Calculated properties

compound & case & functional & result \\
\hline
polar orthorhombic (Pca21) HfO2 with Ca on 3.12% of the cation sites and compensating vacancies on 1.56% of the O sites & (111) film at -1% biaxial strain, one quasi-random Hf31CaO63 cell & r2SCAN+rVV10 & effective coordination number of Ca 5.9; mean bond length of Ca 2.283 Å; effective coordination number of Hf 6.7; mean bond length of Hf 2.122 Å; effective coordination number of O 3.4; mean bond length of O 2.123 Å \\
antipolar orthorhombic (Pbca) ZrO2 with Ca on 3.12% of the cation sites and compensating vacancies on 1.56% of the O sites & clamped to the polar phase's (001) plane at -3% biaxial strain, in its own lowest orientation, one quasi-random Zr31CaO63 cell & r2SCAN+rVV10 & effective coordination number of Ca 6.0; mean bond length of Ca 2.299 Å; effective coordination number of Zr 6.7; mean bond length of Zr 2.139 Å; effective coordination number of O 3.4; mean bond length of O 2.139 Å \\